First-principles data

Task: estimate the GGA-PBEsol result for the (11-20) surface of ilmenite NaSbO3 [R-3] (10.7 Å film).
Answer: electron affinity (EA) 4.9 eV

Task: estimate the r²SCAN result for the Si$_{2}$CGe(11-20) surface [No. 156] (slab thickness = 3.4 Å).
Answer: electron affinity (EA) 4.5 eV

Task: estimate the TPSS result for the (010) surface of MgZn3S3Se [Cm] (7.8 Å film).
Answer: electron affinity (EA) 3.3 eV

Task: estimate the r2SCAN+D3(BJ) result for a sheet of WMoSSe3 [Pmn21] (1 layer) (remark: doubtful).
Answer: electron affinity (EA) 3.8 eV

Task: estimate the GGA-PBE result for the rock-salt magnesium sulfide(001) surface [No. 225] (slab thickness = 15.5 Å).
Answer: electron affinity (EA) 2.7 eV

Q: What does HSE give for the (11-20) surface of silver bismuth sulfide (AgBiS$_{2}$) [No. 166] (slab thickness = 4.1 Å)?
A: The electron affinity (EA) is 2.8 eV.

Task: estimate the GGA-PBEsol result for a slab model of the (110) surface of GaAlN$_{2}$ (thickness ≈ 8 Å, indexed as {100} in the underlying cubic cell).
Answer: electron affinity (EA) 3.4 eV

Q: What does r2SCAN+D3(BJ) give for the (010) surface of YIn2GaN4 [Cm] (7.1 Å film)?
A: The electron affinity (EA) is 3.4 eV.

Task: estimate the DFT-LDA result for the (11-20) surface of Al2NP [R3m] (7.0 Å film).
Answer: electron affinity (EA) 4.1 eV

Task: estimate the GGA-PBEsol result for the (100) surface of In2SeS [Pmn21] (8.2 Å film).
Answer: electron affinity (EA) 4.5 eV

Task: estimate the revPBE result for the titanium dioxide-II(100) surface (slab thickness = 4.6 Å).
Answer: electron affinity (EA) 4.7 eV
In the lab, TiO2 (rutile, P42/mnm) shows an electron affinity of 4 eV (single crystal, vacuum-reduced n-type, derived using Au work function 4.9 eV, Au Schottky barrier height).

Task: estimate the GGA-PBEsol result for the GeSiO$_{4}$(010) surface [No. 31] (slab thickness = 17.3 Å).
Answer: electron affinity (EA) 5.3 eV

Q: What does GGA-PBEsol give for the (100) surface of TiBrCl [P4/nmm] (4.6 Å film)?
A: The electron affinity (EA) is 3.4 eV.

Q: What does GGA-PBE give for the (11-20) surface of BeZnSe2 [P3m1] (5.8 Å film)?
A: The electron affinity (EA) is 3.6 eV.

Task: estimate the GGA-PBE result for the (10-10) surface of GaSc2N3 [P-3m1] (8.2 Å film).
Answer: electron affinity (EA) 3.4 eV

Q: What does AM05 give for the (11-20) surface of GeSiCSn [P3m1] (3.7 Å film)?
A: The electron affinity (EA) is 3.9 eV.